First-principles data

Crystal; Case; Functional; Remark; Result
Cu-segregated Rh(111)/Ti(0001) coincidence interface; area per solute 1.00 nm², surface cell ratio 16:13, relative rotation 13.9°, residual Ti strain 1.6% / 1.6%; r2SCAN; "not checked against measurements; an idealized interface, with no sites tried inside the Ti; a lower structure may exist"; E_seg at the most favorable segregation site, relative to a substitutional site in bulk Rh (negative if bound) -0.23 eV
Ni solute atom at the Σ3 (112) symmetric tilt grain boundary about [1-10] in fcc Rh; solute swapped for a Rh atom 3.6 Å from the plane of the boundary, one per 0.71 nm² of boundary area; r2SCAN; this method missed its lab check; solute segregation energy, referenced to a substitutional site in bulk Rh (negative values favour segregation) -0.08 eV
copper segregated at the Rh(111)∥N-terminated wz-AlN(000-1) coincidence interface; substitution at the most compressed Rh site, coverage one solute per 0.75 nm², 4 and 3 surface cells matched, relative rotation 30°, AlN strained -0.1% and -0.1%; r2SCAN; "not checked against measurements; an idealized interface, with no sites tried inside the AlN"; solute segregation energy, referenced to a substitutional site in bulk Rh (negative values favour segregation) -0.18 eV
Mg at the coherent interface of Rh(111) with Ru(0001); one solute atom per 0.75 nm², matched at 1:1 surface cells, rotated by 0°, Ru strained by -0.6% and -0.6%; PBEsol; "not checked against measurements; an idealized interface, with no sites tried inside the Ru"; E_seg at the most favorable segregation site, relative to a substitutional site in bulk Rh (negative if bound) -0.01 eV